Calculated properties

crystal  symmetry  functional  result
Ruddlesden-Popper Ba2ZrO4  #139  r²SCAN  bulk/shear modulus ratio 1.96; speed of longitudinal sound waves 5.70 km/s; shear wave velocity 3.14 km/s; mean sound velocity vm 3.50 km/s; Debye temperature 406 K; amorphous limit of the lattice thermal conductivity 1.0 W m-1 K-1
FrAu3  #12  HSE  computed Eg 0.00 eV